First-principles data

At the LDA level, the (11-20) surface of Ge9C in R3m (5.8 Å film) shows a work function of 4.4 eV. At the rVV10 level, Ga6Te5Se in Cm shows a volume of 30 Å³ per atom. According to r²SCAN, the W₃Cr (110) surface in Fm-3m (film 8.7 angstroms in thickness) has a surface energy of 3.5 J/m². According to HSE, a neutral Ta-on-Nb antisite (Ta_Nb) in TaNbCo₃Al₃ in P4mm (32-atom host supercell, chemical potentials taken from the elemental phases) (remark: doubtful: it includes the strain energy of another functional's geometry) has a formation energy of 0.2 eV. At the MS-B86bl level, Al₂BAs₃ in Imm2 shows a calculated smallest direct gap of 1.319 eV. At the r2SCAN+SOC level, the NbW₂Mo₄ (110) surface in Fmmm (film 6.4 angstroms in thickness) (remark: doubtful: it includes the strain energy of another functional's geometry) shows a surface energy of 3.4 J/m². According to r²SCAN, the PdAu₂In₆ (001) surface in Immm (film 20.6 angstroms in thickness) has a work function of 4.4 eV. According to r²SCAN, Al-site Cd (Cd_Al) in Cu₄Al in P2₁3 (1 out of 8) has a lattice constant a of 6.279 Å, a mean distance from the doped site to its 12 nearest neighbours of 2.625 Å and a change in volume per atom of 1.538 %. According to SevenNet-l3i5 (machine-learned potential), a neutral As vacancy (next to 1 As, 2 Co and 1 Fe) in FeCoAs4 in P2/m (24-atom cell, from the pure elements) has a formation energy of 2.1 eV. At the r²SCAN level, a neutral Mo-on-Zr antisite (site 1 of 3) in Zr3TiMoC5 in Cm (30-atom cell, from the pure elements) (remark: doubtful: it includes the strain energy of another functional's geometry) shows a formation energy of 2.1 eV. According to HSE, the ordered Mg₀.₇₅Zn₀.₂₅Ga (100) surface in Immm (film 7.5 angstroms in thickness) has a calculated band gap of 0.0 eV. At the PBEsol0 level, LiAgLu₂Te₄ in P2/m shows a calculated band gap of 2.0 eV. According to mBEEF, the MoNiB₂ (010) surface in P2₁/m (film 9.1 angstroms in thickness) has a work function of 5.0 eV. At the GGA-PBEsol level, the CaPdPtGe₂ (100) surface in I-4m2 (film 8.6 angstroms in thickness) shows a density of states within about 0.2 eV of the Fermi level of 0.508 states/eV per atom. At the SevenNet-0 (machine-learned potential) level, ordered AlSb₀.₃₇₅P₀.₆₂₅ in C2 shows a formation energy of -0.4 eV per atom. At the PET-OMat-S (machine-learned potential) level, InAl₂GaBP₅ in Cm shows a volume of 20 Å³ per atom. According to HSE, the CoPTe (100) surface in Pmn2₁ (film 5.4 angstroms in thickness) (remark: doubtful) has a calculated smallest direct gap of 0.744 eV. According to GGA-PBEsol, a neutral Cl vacancy in Cs2RhF4Cl2 in I4/mmm (36-atom cell, from the pure elements) has a formation energy of 1.4 eV. At the optB88-vdW level, the Sc₂CuS (110) surface in Cmcm (film 10.5 angstroms in thickness) shows a work function of 2.7 eV. At the GGA-PBEsol level, the (11-20) surface of Eu2O2S in P-3m1 (5.8 Å film) shows a surface energy of 1.1 J/m². At the HSEsol level, the SrLa₄Se₅ (110) surface in I4/mmm (film 9.1 angstroms in thickness) shows a work function of 2.2 eV. At the GGA-PBEsol level, Mo₂Mn₂VCo in C2/m shows a density of states within about 0.4 eV of the Fermi level of 1.227 states/eV per atom, a shear modulus (Hill average) of 122.8 GPa, a Young's modulus (Hill average) of 322.0 GPa, a highest zone-centre vibration of the computed cell of 369.2 cm⁻¹, an energy of mixing from Mo2Mn3Co and Mo2V3Co in the R-3m structure of -35.64 meV/atom and a Poisson's ratio (Hill average) of 0.311. At the GGA-PBEsol level, the Co₃NiCu₂ (11-20) surface in P-6m2 (film 3.7 angstroms in thickness) shows a work function of 4.5 eV. At the rev-vdW-DF2 level, the ZrIrP (10-10) surface in P-62m (film 5.5 angstroms in thickness) shows a density of states within about 0.2 eV of the Fermi level of 0.767 states/eV per atom.